Q: What does rev-vdW-DF2 give for CHCCHCO(ads) → CHCCH(ads) + CO(ads) on Rh(100) (remark: this method missed its lab check)?
A: The transition-state energy relative to the adsorbed reactant is 0.65 eV and the saddle-point energy with respect to the gaseous reactant is -3.87 eV.

Task: estimate the DFT-HSE06 result for a Si vacancy near the Si2N2O/Si(001) interface (0.9 Å into the Si from interface 2, at a site bonded to 1 N + 1 O + 2 Si) (remark: one site in one model; the carrier is trapped on other atoms nearby).
Answer: total spin moment in charge state -1 1 Bohr magnetons, shortest O-Si internuclear distance across the vacancy with the defect in charge state -1 1.69 angstrom and largest atomic Hirshfeld spin population, on Si, charge state -1 0.48 Bohr magnetons

Task: estimate the rev-vdW-DF2//r2SCAN+rVV10 result for the removal of one surface atom as H2O(g) on pristine bixbyite-type In2O3(111) after adsorption of 6.8 H/nm² (surface unit cell of 1.78 nm²) (remark: not checked against measurements; a rebuilt layer, which a real surface needn't reach; an upper bound; electrons probably enter the slab's conduction band, so it's sensitive to the cell and method).
Answer: lowest removal energy found among the sites, with any ligands supplied by the surface 1.24 eV

Task: estimate the r2SCAN ΔSCF on r2SCAN+rVV10 geometries result for an N atom (in H3N2; bonded to H and N, and to 2 W of the surface) of the adsorbed product of the step N2H4 → NHNH2* + H* (N2H4 dissociates at a bond to H) on half-monolayer (2×1) phase of O in triply coordinated sites on W(110) (areal coverage of 0.88 per square nanometer) (remark: its lab check passed, but had no case like this; the product may have lower forms).
Answer: E_B(N 1s) (E_F = 0, calibrated to one experimental line) 399.50 eV

Task: estimate the HISS result for Ti on Hf's site next to interstitial Li in monoclinic HfO2 [P21/c] (net spin 1 μB at charge 0 and 2 μB at charge -1) (remark: the host also self-traps holes; such values missed their lab check).
Answer: vertical transition energy for radiative hole capture, initial charge state -1 4.40 eV and vertical optical ionization energy, hole to the valence band, initial charge state 0 6.48 eV

Q: What does LAK on r2SCAN geometries give for an O atom (bonded to 2 In and 2 Ga at 1.84 to 2.31 Å) in amorphous ternary oxide containing indium and gallium in a mole ratio of 3 to 1 (melt-quench model no. 6, without defects) (remark: such values missed their lab check; a learned potential made the glass)?
A: The nuclear quadrupole coupling constant C_Q of ¹⁷O is -2.03 MHz.

Task: estimate the PBEsol on HSE06 geometries result for Al on Zr's site next to N on O's site in HfZrO4 [Pc] (polar orthorhombic phase, Hf and Zr in alternate (001) planes, charge -1, spin 1/2, on the O site with 1 Hf and 2 Zr at a mean 2.11 Å, about C1 symmetry, nucleus: N with 1 Al at 1.97 Å, 1 Hf at 2.22 Å and 1 Zr at 2.25 Å, part of the defect and with the most spin).
Answer: isotropic ¹⁴N hfcc 18.2 MHz, ¹⁴N anisotropic hyperfine constant b (A∥ = a + 2b) 34.8 MHz, e²Qq/h (¹⁴N) 5.37 MHz and site spin magnetisation (Voronoi-cell integration) 0.802 electrons

Q: What does DFT-r2SCAN give for CdS [P63mc] (wurtzite structure, in shear on (10-10) along [-12-10], other stresses relaxed)?
A: The ε_⊥ (normal to the slip plane) at shear strain γ = 21% is 2.3 %, the ε_⊥ (normal to the slip plane) at shear strain γ = 24.5% is 2.7 %, the ε_⊥ (normal to the slip plane) at shear strain γ = 26.3% is 2.9 %, the ε_⊥ (normal to the slip plane) at shear strain γ = 28% is 3.1 %, the ε_⊥ (normal to the slip plane) at shear strain γ = 29.8% is 3.2 % and the ε_⊥ (normal to the slip plane) at shear strain γ = 31.5% is 3.4 %.